Calculated properties

clean MgO(100), ligand transfer O* + CCl4 → O-CCl3* + Cl*, which hands Cl to a top Mg atom (originally bonded to 5 O), surface unit cell of 1.41 nm²; RPBE//r2SCAN+rVV10 (remark: not checked against measurements); ΔE$_{ads}$ before reaction (negative if bound) 0.28 eV
gaseous SiI3OC(CH3)(CHC(CH3)(O)), N$_{2}$ bath gas at 100 Pa, reactant at 10 Pa; unimolecular rate theory on ωB97M(2)//PBE0-D3(BJ) (remark: the same calculation in ωB97M-V missed its lab check on main-group rates; faster routes may be missing); upper bound on the total one-step unimolecular decomposition rate constant, as log10(k/s⁻¹), at 100 °C -3.4; upper bound on the total one-step unimolecular decomposition rate constant, as log10(k/s⁻¹), at 200 °C 0.9; upper bound on the total one-step unimolecular decomposition rate constant, as log10(k/s⁻¹), at 300 °C 3.6; upper bound on the total one-step unimolecular decomposition rate constant, as log10(k/s⁻¹), at 400 °C 5.5; temperature at which the upper bound on the total single-step unimolecular decomposition rate constant reaches 0.01 s⁻¹ 130 °C
polar orthorhombic (Pca21) ZrO2 with Ga on 6.25% of the cation sites and Nb on 6.25% of the cation sites, stress-free, one quasi-random Zr28Ga2Nb2O64 cell, uniform polarization reversal with oxygen crossing the cation planes, through Pbcm; DFT (PBEsol) (remark: not checked against measurements); polarization reversal barrier 123.6 meV per formula unit; E$_{reversed}$ − E$_{initial}$ (dopants fixed in place) 3.9 meV per formula unit; spontaneous polarization P$_{s}$ (half the switched charge along c) 72.1 μC cm⁻²
InGaZnO$_{4}$ in a low-density amorphous state at 5.53 g/cm³, O atom (bonded to 3 In and 1 Ga; 3.03 Å from the defect) at interstitial H (charge -1; as a hydroxyl; nearest metals Zn at 2.3 Å, In at 2.5 Å, In at 2.6 Å, In at 3.0 Å and Ga at 3.5 Å); r2SCAN meta-GGA (remark: such values missed their lab check; a learned potential made the glass; metals trap two of the electrons, and in HSE06 such forms are almost never as stable as charge +1; includes a lasting rearrangement of the glass); ¹⁷O NMR quadrupolar coupling parameter C_Q -2.88 MHz; asymmetry η$_{Q}$ of the quadrupole coupling tensor 0.29
intermediate in the aqueous cleavage of the B-O bond of [B(OH)2F-OSiH3]⁻ (a cluster model of borosilicate glass) by acid hydrolysis with H3O⁺, 3 further explicit waters, etchant at 1 mol/L, dissociative path; at this point: with the bond broken and nothing in its place; B3LYP-D4/C-PCM; B(central)–O(leaving) bond length 4.072 Å
AlMe2Cl adsorbed on chlorinated monoclinic HfO2(-111), with 2.3 terminal Cl and 6.9 bridging Cl per nm², undissociated, 0.76 molecules/nm²; rev-vdW-DF2//r2SCAN+rVV10 (remark: not checked against measurements; counts from the monomer, though the vapour can be largely dimers); E$_{slab}$+ads − E$_{slab}$ − E$_{ads}$,free -0.69 eV
elementary step cyclo[CH(O)CHCH$_{2}$CH$_{2}$CHCH]* + O* -> cyclo[CH(O)CHCH$_{2}$CHCHCH]* + OH* on the Ir(111) surface; harmonic transition-state theory on r2SCAN+rVV10//rev-vdW-DF2 (remark: the same calculation in rev-vdW-DF2 missed its lab check on barriers; a lower path, on which other bonds change too, may exist); log10 of the forward rate constant in s⁻¹ at 200 °C, per site at unit coverages 0.3; log10 of the forward rate constant in s⁻¹ at 300 °C, per site at unit coverages 2.6; log10 of the forward rate constant in s⁻¹ at 400 °C, per site at unit coverages 4.2; log10 of the reverse rate coefficient in s⁻¹ per surface site at 300 °C, for unit coverages of the reacting species -1.8
alpha-Al$_{2}$O$_{3}$, substitutional ruthenium on the aluminum site, -1 charge state, excluding phonon scattering by free carriers, isotropic average; r2SCAN + T-matrix and Boltzmann transport (remark: this method missed its lab check on dopants that give free carriers; the defect's scattering is probably a little low); κ$_{lat}$(300 K) at a defect concentration of 1×10¹⁷ cm⁻³ 39.5 W/(m·K); lattice thermal conductivity κ$_{L}$ (300 K, 1e18 defects/cm³) 39.3 W/(m·K); phonon contribution to the thermal conductivity at 300 K with 1 × 10¹⁹ defects per cm³ 37.8 W/(m·K); 300 K lattice thermal conductivity at a defect density of 1E20 cm-3 29.5 W/(m·K); phonon heat conductivity for 1 × 10²¹ defects per cubic centimeter at 300 K 14.9 W/(m·K)
Cu2O(100) with 5.6 bridging OH per nm² (a model of copper's native oxide), reaction HfCpCl3 → Hf(C5H5)Cl2* + Cl* (with one of the surface's OH pulled off it and onto the Hf, so that the unit has no bond to the surface; HfCpCl3 = trichloro(cyclopentadienyl)hafnium), 1.43 nm² cell; HSE06-D3(BJ)//r2SCAN+rVV10 (remark: r2SCAN+rVV10 missed its lab check on barriers; an approximate top, which may be no true saddle); E$_{TS}$ relative to the separated reactants -1.44 eV
bare Ru(0001) slab, reaction [C6H5N]H* + Ta(NMe2)5 → [C6H5N]Ta(NMe2)4* + HNMe2 (Ta(NMe2)5 = pentakis(dimethylamido)tantalum) at a full inhibitor layer of aniline (bound by aniline → C6H6N* + ½ H2; 1.9 per nm²), 1.57 nm² surface unit cell; rev-vdW-DF2//r2SCAN+rVV10 (remark: not checked against measurements); E$_{TS}$ relative to the separated reactants 0.28 eV; E$_{TS}$ − E$_{IS}$, with the adsorbed state as initial state (IS) 1.19 eV; ΔE, separated reactants → adsorbed products -0.33 eV; reaction energy from the separated reactants to the separated products -0.22 eV
the second intermediate in the aqueous cleavage of the Ge-H bond of Ge(OH)3-H by OH⁻, 3 further explicit waters, etchant at 1 mol/L, associative path; at this point: with the bond broken and a new group on the center; B3LYP-D4/C-PCM; Ge(central)–H(leaving) bond length 4.264 Å
gas-phase reaction Si(CH3)2(N(CH3)2)2 + Si(OH)(OSiH3)3 → Si(OH)(CH3)2(N(CH3)2) + Si(OSiH3)3(N(CH3)2), second reactant: a molecular model of a lone silanol; surface modeled: silica; ωB97X-D3(BJ); reacting Si-N bond length in reactant 1 1.73 Å; Mayer bond order of the first reactant's reacting silicon–nitrogen bond 1.09; Hirshfeld charge of Si in the first reactant 0.43 e; separation between the Si and O atoms of the second reactant's reacting bond 1.63 Å; second-reactant Mayer bond order for the Si–O bond that undergoes reaction 1.34; reaction-site Si charge in the second reactant from Hirshfeld population analysis 0.61 e